Formula  Space group  Method  Result
NbGa2Al  I-4m2  DFT (r2SCAN)  electron occupation of the 4d subshell per niobium atom 4.7; barycentre of the filled part of the Nb 4d band referenced to the Fermi energy -2.53 eV; electron occupation of the 4s subshell per gallium atom 1.0; barycentre of the filled part of the Ga 4s band referenced to the Fermi energy -7.02 eV; electron occupation of the 4p subshell per gallium atom 2.0; barycentre of the filled part of the Ga 4p band referenced to the Fermi energy -4.22 eV
orthorhombic Sr<sub>2</sub>NiIrGa<sub>4</sub>  Amm2, no. 38  DFT (r2SCAN)  volume-normalized absorption cross section of a small nanosphere in water (400–700 nm) 26 μm²/μm³; volume-normalized absorption cross section of a small nanosphere in water (700–1350 nm) 5.5 μm²/μm³
monoclinic Tl<sub>2</sub>PbThS<sub>4</sub>  P2/m, no. 10  r2SCAN+rVV10  splitting of the top two valence bands 0.93 eV
Hf3Rh4Ge2Si2  Immm  DFT (r2SCAN)  B<sub>0</sub> 197 GPa
hexagonal GaTi<sub>4</sub>N<sub>3</sub>  P6<sub>3</sub>/mmc, no. 194  DFT (r2SCAN)  interband part of Im ε(ω) at a photon energy of 0.5 eV 62; interband part of Im ε(ω) at a photon energy of 0.75 eV 74; interband part of Im ε(ω) at a photon energy of 1 eV 54; interband part of Im ε(ω) at a photon energy of 1.25 eV 34; interband part of Im ε(ω) at a photon energy of 1.5 eV 39; interband part of Im ε(ω) at a photon energy of 2 eV 27
rhombohedral Mg<sub>2</sub>Ni<sub>3</sub>Ga  R-3m, no. 166  DFT (r2SCAN)  free-carrier plasma frequency 3.82 eV; root-mean-square Fermi velocity 4.55 ×10⁵ m/s; ρ<sub>0λ</sub> product 15.8 ×10⁻¹⁶ Ω m²; lowest Drude plasma frequency 3.21 eV; Drude plasma energy (maximum over directions) 4.82 eV; product of bulk resistivity and mean free path (ρ<sub>0λ</sub>) along the optimal axis 10.2 ×10⁻¹⁶ Ω m²
tetragonal Y<sub>5</sub>NiSe<sub>4</sub>  I4/m, no. 87  DFT (r2SCAN)  local magnetic moment on Ni -0.08 μ_B
monoclinic CH<sub>3</sub>N<sub>4</sub>NaO<sub>2</sub>  P2<sub>1</sub>/c, no. 14  r2SCAN+rVV10  C<sub>44</sub> 28.6 GPa; C<sub>55</sub> 13.2 GPa; C<sub>66</sub> 7.4 GPa; C<sub>15</sub> 1.9 GPa; C<sub>25</sub> 5.7 GPa; C<sub>35</sub> 14.9 GPa
triclinic C<sub>10</sub>H<sub>13</sub>NO<sub>5</sub>Rh  P-1, no. 2  hybrid DFT (HSE06)  theoretical smallest valence-to-conduction band separation at the same k-point 3.77 eV; theoretical E<sub>g</sub> (with SOC) 3.68 eV
monoclinic Ti<sub>5</sub>Ta<sub>2</sub>Mo<sub>5</sub>  C2/m, no. 12  DFT (r2SCAN)  electron occupation of the 3d subshell per titanium atom 2.8; barycentre of the filled part of the Ti 3d band referenced to the Fermi energy -1.41 eV; electron occupation of the 5d subshell per tantalum atom 4.1; barycentre of the filled part of the Ta 5d band referenced to the Fermi energy -1.77 eV; electron occupation of the 4d subshell per molybdenum atom 5.4; barycentre of the filled part of the Mo 4d band referenced to the Fermi energy -1.99 eV
monoclinic KSbCl<sub>4</sub>  C2/c, no. 15  r2SCAN+rVV10  average QTAIM atomic volume of K 21.1 Å3; average QTAIM atomic volume of Sb 20.0 Å3; average QTAIM atomic volume of Cl 32.2 Å3
K2LiPdF6  I4/mmm  DFT (r2SCAN)  d<sub>NN</sub>(Li–F) 1.96 Å; d<sub>NN</sub>(Pd–F) 1.96 Å; d<sub>NN</sub>(K–F) 2.84 Å
SrBr2·2H2O  C2/c  r2SCAN shifted to the HSE06 gap  long-wavelength index of refraction 1.73; high-frequency dielectric constant ε<sub>∞</sub> 3.00; refractive index at 589 nm 1.76; zero-frequency electronic birefringence Δn(0) 0.056; Δn(589 nm) 0.058; ν<sub>d</sub> 39
Co2NiIr3  Cmmm  DFT (r2SCAN)  local magnetic moment on Ni -0.71 μ_B
Y2CuAl3  P3m1  DFT (r2SCAN)  free-carrier plasma frequency 2.94 eV; root-mean-square Fermi velocity 4.32 ×10⁵ m/s; ρ<sub>0λ</sub> product 27.4 ×10⁻¹⁶ Ω m²; lowest Drude plasma frequency 1.56 eV; Drude plasma energy (maximum over directions) 3.43 eV; product of bulk resistivity and mean free path (ρ<sub>0λ</sub>) along the optimal axis 21.0 ×10⁻¹⁶ Ω m²
monoclinic Cs<sub>2</sub>NaMn(CN)<sub>6</sub>  P2<sub>1</sub>/c, no. 14  DFT (r2SCAN)  V<sub>zz</sub> at the Cs nucleus -2.71 ×10²¹ V/m²; EFG asymmetry (Cs) 0.63; abs(C<sub>Q</sub>) for Cs 0.224 MHz; maximum cesium nuclear quadrupole resonance (NQR) frequency 0.046 MHz; V<sub>zz</sub> at the Na nucleus -0.30 ×10²¹ V/m²; EFG asymmetry (Na) 0.59